Calculated properties

When N diffusion along the (11-21)[1-100] symmetric tilt grain boundary in hcp Ru is calculated with r²SCAN (remark: this method missed its lab check), the energy of the substitutional N above the most stable state of N there is 0.85 eV and the energy of the interstitial N above the most stable state of N there is 0.00 eV.
When the gas-phase dissociative electron attachment e⁻ + HfF(NMe2)3 → HfF(NMe2)2 + NMe2⁻ is calculated with r2SCAN-D4//ωB97X-D3(BJ) (remark: not checked against measurements), the thermochemical threshold energy at 0 K is 3.43 eV.
We ran r2SCAN-D4/SMD//B3LYP-D4 on acid hydrolysis of the Si–C bond in the low-k organosilicate cluster model Si(OSiH₃)₂(OH)-CH₃ by aqueous H₃O⁺ (3 further explicit waters, etchant at 1 mol/L, dissociative path) (remark: this method missed its lab check; the change with temperature is unreliable; probably too high, as the hydronium must stay beside the bond) and found that its log10 of the Eyring rate per bond in s⁻¹ (80 °C, 1 mol/L of etchant) is -15.1 and its log10 of the Eyring rate per bond in s⁻¹ (160 °C, 1 mol/L of etchant) is -11.7.
We ran ωB97M-V//PBE0-D3(BJ) on the gas-phase reaction V(NiPr2)4 → V(NHiPr)(NiPr2)3 + propene (remark: not checked against measurements) and found that its activation enthalpy at 298 K (one step) is 298.0 kJ/mol, its Gibbs energy of activation at 298 K and 1 bar (one step) is 299 kJ/mol, its Gibbs energy of activation at 500 K and 1 bar (one step) is 300 kJ/mol and its Gibbs energy of activation at 700 K and 1 bar (one step) is 302 kJ/mol.
We ran r2SCAN with semicore states on an In atom (bonded to 6 O at 2.11 to 2.34 Å) in amorphous oxide with a metal composition of In:Ga:Zn = 2:1:2 (defect-free, quenched sample 4) (remark: such values missed their lab check, which had only other elements; a learned potential made the glass) and found that its quadrupole coupling C_Q of ¹¹⁵In is 205 MHz.
We ran r²SCAN on an H atom (neighbours Zn at 1.69 Å (which has 3 O), Zn at 1.75 Å (4 O); nearest O at 2.57 and 2.82 Å) at an O vacancy holding one H (charge 0; as H on metal; the missing O was bonded to 1 In and 2 Zn; nearest metals In at 1.6 Å, Zn at 2.2 Å, Zn at 2.4 Å, Zn at 3.1 Å and Ga at 3.4 Å) in amorphous oxide with a metal composition of In:Ga:Zn = 1:1:2 (remark: not checked against measurements; a learned potential made the glass; it may ionize in a larger cell; this form is never the stable one in HSE06) and found that its isotropic ¹H hyperfine coupling is 14.3 MHz, its principal ¹H hyperfine value (smallest in size) is 13.5 MHz, its principal ¹H hyperfine value (middle in size) is 14.0 MHz and its principal ¹H hyperfine value (largest in size) is 15.4 MHz.
We ran RPBE on r2SCAN geometries on Ti diffusion by exchange with a vacancy in TaC in Fm-3m (on Ta's site, paired with a vacancy of Ta) (remark: not checked against measurements; activation energies built on it missed their lab check) and found that its migration barrier (in all three dimensions) is 5.21 eV and its top of the highest hop in which the guest moves (above the lowest guest-vacancy pair) is 4.37 eV.
We ran ωB97M-V without VV10//ωB97X-D3(BJ) on gaseous GeH2(NCMe) (name: (acetonitrile)dihydridogermanium) and found that its dipole moment is 7.07 D.
When bare m-HfO₂(001) + 5.7 HF(ads)/nm² in a rearranged geometry (1.05 nm² cell) is calculated with r2SCAN+rVV10 (remark: a rebuilt layer, which a real surface needn't reach), the mean Bader charge (added F bonded to 2 Hf) is -0.77 e and the mean F-Hf bond length (added F bonded to 2 Hf) is 2.142 Å.
When the O_Ni substitutional defect 4.4 Å beneath the Ni-terminated (100) surface of δ-Ni₂Si (axes b < a < c, O relaxes off the site) is calculated with rev-vdW-DF2 (remark: this method missed its lab check on pure metals; the clean slab may be magnetic), the substitution energy (O taken from gaseous H2O minus H2, Ni returned to ferromagnetic solid Ni) is 2.46 eV.
When the reaction acac* → CH3C(O)CHC(CH2)O* + H* on Si-terminated MnP-type RhSi(011) (axes b < a < c) (acac: acetylacetonate) is calculated with harmonic transition-state theory on optB88-vdW//rev-vdW-DF2 (remark: the same calculation in rev-vdW-DF2 missed its lab check on barriers), the log10 of the forward rate constant in s⁻¹ (200 °C) is 9.7, the log10 of the forward rate constant in s⁻¹ (300 °C) is 10.4, the log10 of the forward rate constant in s⁻¹ (400 °C) is 10.9 and the log10 of the backward rate constant in s⁻¹ (300 °C, per site at unit coverages) is 6.2.
We ran HSE on As substituting for O (AsO) in cuprite Cu₂O (remark: not checked against measurements) and found that its highest stable charge is 1 e and its lowest stable charge is -1 e.
We ran rev-vdW-DF2//r2SCAN+rVV10 on SiHMe3 adsorbed on a free monolayer of MoS2, with one top S in 16 missing (coverage 0.72 per nm², intact) (remark: not checked against measurements) and found that its adsorption energy (negative if bound) is -0.40 eV.
When Ge on Ga's site next to a vacancy of Ga in β-Ga2O3 in C2/m (charge -1, spin 1/2, on the Ga site with 4 O at a mean 1.84 Å and the Ga site with 4 O at a mean 1.84 Å, about Cs symmetry, nucleus: Ge with 6 O at 1.84 to 1.95 Å, part of the defect, 3.82 Å from the atom with the most spin) is calculated with DD-PBE0 on HSE06 geometries (remark: this charge is never the stable one; the isotropic part lacks core polarization), the isotropic ⁷³Ge hyperfine coupling a is 0.22 MHz and the axial ⁷³Ge hyperfine coupling b (A∥ = a + 2b) is -0.05 MHz.
We ran ωB97M-V//ωB97X-D3(BJ) on the unimolecular decomposition SiCl₂(NH₂)₂⁻ → Cl + SiCl(NH₂)₂⁻ in vacuum (remark: not checked against measurements; the ion is at best metastable) and found that its dissociation energy at 0 K is 3.15 eV.
When a C atom (in C4H12N2Si; bonded to 3 H and N; one of 4 alike) of reacted SiH2(NMe2)2 (split into C4H12N2Si (on Rh) and 2 × H (on Rh)) on bare Rh(111) (coverage 1.01 per nm²) is calculated with PBEsol ΔSCF on r2SCAN+rVV10 geometries (remark: not checked against measurements; other products may be lower; the hole is probably overscreened in this small cell; a charge-transfer final state, so the main line may lie higher), the core-level C 1s binding-energy shift (relative to C bonded to 3 H and N in gaseous SiH2(NMe2)2, after adding the adsorbate-free surface's work function) is 0.11 eV.
When TiPt₈ in I4/mmm (r2SCAN structure) is calculated with r2SCAN + Boltzmann transport with a constant mean free path (remark: this method missed its lab check; the mean Hall coefficient's sign depends on the scattering that is assumed; the bands' parts of the mean Hall coefficient nearly cancel, so unequal scattering could change even its sign), the ordinary weak-field Hall coefficient at 295 K (negative if electron-like) (field along a) is 0.066 ×10⁻¹⁰ m³/C, the ordinary weak-field Hall coefficient at 295 K (negative if electron-like) (field along c) is 0.073 ×10⁻¹⁰ m³/C and the ordinary weak-field Hall coefficient at 295 K (negative if electron-like) (averaged over directions) is 0.069 ×10⁻¹⁰ m³/C.
We ran r²SCAN on wurtzite AlN with 16.7% Gd on the cation sublattice ((0001) film at -1% biaxial strain, one quasi-random Al40Gd8N48 cell, uniform polarization reversal through the layered hexagonal structure) (remark: the same calculation in r2SCAN+rVV10 missed its lab check; real films switch at far lower fields) and found that its intrinsic coercive field from the path's steepest slope (forward) is 41.1 MV/cm and its intrinsic coercive field from the path's steepest slope (backward) is 40.3 MV/cm.
When [Cr(H₂O)₆]3+ + Cl- = [CrCl(H₂O)₅]2+ + H₂O (aqueous) is calculated with ωB97M-V/C-PCM//B3LYP-D4 with no outer waters (remark: the same calculation in ωB97M-V/SMD missed its lab check), the log10 of the binding constant at 25 °C is 14.0.
We ran r2SCAN-D4//ωB97X-D3(BJ) on the gas-phase ion-pair formation e⁻ + SiMe2Ph → SiMe2⁺ + Ph⁻ + e⁻ (remark: not checked against measurements) and found that its thermochemical threshold energy at 0 K is 9.92 eV.
When Ru substituting for Ga (RuGa) in zincblende GaAs (charge +1, no free-carrier scattering, 1e20 defects/cm³) is calculated with PBEsol (partly with r2SCAN force constants) + T-matrix and Boltzmann transport (remark: the same calculation in r2SCAN missed its lab check on dopants that give free carriers; the defect's scattering is probably a little low; from a small supercell, whose images affect the defect strongly), the mean phonon-defect scattering rate from the force-constant change alone (0.5 THz) is 0.011 ns⁻¹, the mean phonon-defect scattering rate from the force-constant change alone (1 THz) is 0.24 ns⁻¹, the mean phonon-defect scattering rate from the force-constant change alone (1.5 THz) is 3.1 ns⁻¹, the mean phonon-defect scattering rate from the force-constant change alone (2 THz) is 16 ns⁻¹, the mean phonon-defect scattering rate from the force-constant change alone (3 THz) is 32 ns⁻¹ and the mean phonon-defect scattering rate from the force-constant change alone (4 THz) is 6.8 ns⁻¹.
We ran LAK with a full core hole on r2SCAN geometries on an O atom (neighbours Ga at 1.83 Å (which has 4 O), In at 2.09 Å (5 O), In at 2.19 Å (5 O)) in InGaZnO₄ (amorphous, low density, 5.24 g/cm³) (defect-free, quenched sample 4, 1 eV broadening, energy scale calibrated to ZnO's measured peak) (remark: not checked against measurements; a learned potential made the glass) and found that its peak cross-section of the O K-edge absorption (1st of 4 peaks) is 1.11 Mb, its peak cross-section of the O K-edge absorption (2nd of 4 peaks) is 0.75 Mb, its peak cross-section of the O K-edge absorption (3rd of 4 peaks) is 0.49 Mb and its peak cross-section of the O K-edge absorption (4th of 4 peaks) is 0.50 Mb.
We ran harmonic transition-state theory on optB88-vdW//rev-vdW-DF2 on loss of one I atom from adsorbed AlClI to the surface, forming AlCl* and I*, on Al-terminated CuAl₂(001) (θ phase) (remark: the same calculation in rev-vdW-DF2 missed its lab check on barriers; the saddle has no imaginary mode on a rigid slab) and found that its log10 of the forward rate constant in s⁻¹ (200 °C) is 9.0, its log10 of the forward rate constant in s⁻¹ (300 °C) is 9.6, its log10 of the forward rate constant in s⁻¹ (400 °C) is 10.0 and its log10 of the backward rate constant in s⁻¹ (300 °C, per site at unit coverages) is 12.1.
We ran B3LYP-D4/C-PCM with no outer waters on C₅H₁₀NO₂S⁻ in aqueous solution (singlet; ligand, in any protonation state: L-methioninate) and found that its N-H bond length of the most positive H is 1.022 Å and its zero-point energy is 399.1 kJ/mol.
We ran ωB97M-V without VV10//ωB97X-D3(BJ) on gaseous NHSiMe3 (name: trimethylsilylaminyl radical) and found that its dipole moment is 1.77 D.
When a Zn atom (neighbours O at 1.95, 2.01 and 2.03 Å; H at 1.61 Å; nearest metal Ga at 2.91 Å; 1.61 Å from the defect) at an O vacancy holding two H (charge 0; as two H on metals; the missing O was bonded to 2 In, 1 Ga and 1 Zn; nearest metals Ga at 2.2 Å, Zn at 2.2 Å, In at 2.2 Å, In at 2.3 Å and In at 3.6 Å) in amorphous oxide with a metal composition of In:Ga:Zn = 10:1:1 is calculated with r²SCAN (remark: not checked against measurements; a learned potential made the glass; with the core hole its sign may differ), the initial-state Zn 1s binding-energy shift (relative to its element's mean in the defect-free film) is 0.56 eV and the initial-state Zn 1s binding-energy shift (relative to the same atom without the defect) is 0.53 eV.
We ran CCSD(T)//PBE0-D3(BJ) on the gas-phase reaction [AlCl2(NEtMe)]2 → 2 AlCl2(NEtMe) (remark: not checked against measurements) and found that its dissociation enthalpy at 298 K is 277.9 kJ/mol.
When Hf on C's site in 3C-SiC in F-43m (charge +2, Hf relaxed off the site, like an interstitial beside a vacancy, no free-carrier scattering) is calculated with HSE06 (partly with r2SCAN force constants) + T-matrix and Boltzmann transport (remark: the same calculation in r2SCAN missed its lab check on dopants that give free carriers; the defect's scattering is probably a little low; may not be converged in the phonon mesh; from a small supercell, whose images affect the defect strongly), the threshold defect concentration (lowering the lattice thermal conductivity at 300 K by 10%) is 8e+17 cm⁻³ and the threshold defect concentration (lowering the lattice thermal conductivity at 300 K by 50%) is 1.6e+19 cm⁻³.
When nonpolar orthorhombic Pbcn Hf₀.₅Zr₀.₅O₂ co-doped with 12.5% Al on the cation sublattice and 6.25% F on the anion sublattice (stress-free, one quasi-random Hf14Zr14Al4O60F4 cell) is calculated with r2SCAN+rVV10 (remark: not checked against measurements; a more distorted form of the stress-free polar phase is lower), the energy relative to the polar Pca21 phase is -8.8 meV per formula unit.
We ran optB88-vdW//rev-vdW-DF2 on SiO adsorbed on Ir(211) (remark: the same calculation in rev-vdW-DF2 missed its lab check) and found that its adsorption energy (negative if bound) is -3.78 eV and its formation energy (against H2O(g), SiH4(g) and H2(g)) is -2.55 eV.
We ran r2SCAN-D4//ωB97X-D3(BJ) on the gas-phase dissociative ionization e⁻ + TiCp(OMe)3 → Ti(OMe)3⁺ + Cp + 2 e⁻ (remark: not checked against measurements) and found that its thermochemical threshold energy at 0 K is 9.48 eV.
When interstitial C at the asymmetric 104° grain boundary (2 -3 5)/(-1 0 -1) in MnP-type NiSi (site ranked 3 of 147 from the most stable by a learned potential, 0.79 solute atoms per nm²) is calculated with r2SCAN + Landauer transport (remark: this method missed its lab check on pure metals' clean boundaries; may depend on the cell's size; may not be converged), the specific resistance added to the clean boundary's is -0.102 fΩ m², the specific resistance is 1.83 fΩ m², the mean electron reflection probability (incident from the (2 -3 5) grain) is 50.6 %, the mean electron reflection probability (incident from the (-1 0 -1) grain) is 54.2 % and the Landauer conductance per area is 0.2855 ×10¹⁵ S/m².